First-principles data

1. CoNi2 (P63/mmc): r2SCAN mass per unit volume 9.20 g/cm³, energy relative to the most stable decomposition products 26 meV per atom, crystal binding energy relative to isolated atoms 4.67 eV/atom, total density of states (TDOS) at EF 1.10 per eV per atom
2. CuMg2BS4 (Pmn21): r2SCAN mass per unit volume 2.87 g/cm³, energy relative to the most stable decomposition products 68 meV per atom, crystal binding energy relative to isolated atoms 4.16 eV/atom
3. N5ZnZr4 (P2/m): r2SCAN mass per unit volume 5.97 g/cm³, energy relative to the most stable decomposition products 106 meV per atom, crystal binding energy relative to isolated atoms 6.37 eV/atom, total density of states (TDOS) at EF 0.14 per eV per atom
4. CuIn6Ni2 (I4/mcm): r2SCAN mass per unit volume 8.57 g/cm³, energy relative to the most stable decomposition products 61 meV per atom, crystal binding energy relative to isolated atoms 3.16 eV/atom, total density of states (TDOS) at EF 0.43 per eV per atom
5. MoO4Rb2 (Fd-3m): r²SCAN+rVV10 mass per unit volume 4.10 g/cm³, energy relative to the most stable decomposition products 61 meV per atom, crystal binding energy relative to isolated atoms 4.96 eV/atom; vs measured: MoO4Rb2 (I, monoclinic, C2/m): density = 3.877 g/cm³ (X-ray powder diffraction)
6. Li2O6PbTe (P312): r²SCAN+rVV10 mass per unit volume 7.20 g/cm³, energy relative to the most stable decomposition products 27 meV per atom, crystal binding energy relative to isolated atoms 4.08 eV/atom
7. Ca4CdO5 (I4/m): r²SCAN+rVV10 mass per unit volume 4.35 g/cm³, energy relative to the most stable decomposition products 0 meV per atom, crystal binding energy relative to isolated atoms 5.34 eV/atom
8. ordered NiGe0.5Si1.5 (R-3m): r2SCAN mass per unit volume 5.58 g/cm³, energy relative to the most stable decomposition products 53 meV per atom, crystal binding energy relative to isolated atoms 4.80 eV/atom, total density of states (TDOS) at EF 0.26 per eV per atom
9. O16Sc4SiV3 (C222): r²SCAN+U mass per unit volume 3.69 g/cm³, energy relative to the most stable decomposition products 65 meV per atom, total density of states (TDOS) at EF 0.17 per eV per atom
10. GdHfNO2 (Pnma): r2SCAN mass per unit volume 9.68 g/cm³, energy relative to the most stable decomposition products 48 meV per atom, crystal binding energy relative to isolated atoms 7.22 eV/atom
11. HN42Ti36 (P3), no spin: r2SCAN mass per unit volume 4.88 g/cm³, crystal binding energy relative to isolated atoms 6.49 eV/atom, total density of states (TDOS) at EF 0.222 per eV per atom
12. Ga10Ni3Pt2 (P4/mbm): r2SCAN mass per unit volume 8.93 g/cm³, crystal binding energy relative to isolated atoms 4.01 eV/atom, total density of states (TDOS) at EF 0.29 per eV per atom
13. AlLaNb4O14SiSr3 (P21): r2SCAN mass per unit volume 5.42 g/cm³, energy relative to the most stable decomposition products 29 meV per atom, crystal binding energy relative to isolated atoms 6.56 eV/atom
14. PdSe (P42/mmc): r²SCAN+rVV10 mass per unit volume 7.15 g/cm³, crystal binding energy relative to isolated atoms 3.90 eV/atom, total density of states (TDOS) at EF 0.189 per eV per atom; vs measured: PdSe (P42/m): density = 7.8 g/cm³
15. B3In2O9Tl (P-3c1): r²SCAN+rVV10 mass per unit volume 6.30 g/cm³, energy relative to the most stable decomposition products -1 meV per atom, crystal binding energy relative to isolated atoms 5.59 eV/atom
16. Hg2Nb6Zn (I4/mmm): PBEsol mass per unit volume 10.64 g/cm³, energy relative to the most stable decomposition products 63 meV per atom, total density of states (TDOS) at EF 0.61 per eV per atom